Simulation summary

lithium yttrium antimonide (Li3YSb2) (P-3m1), (0001) surface plane, another cut by r²SCAN+rVV10 -> surface energy 0.8 J/m2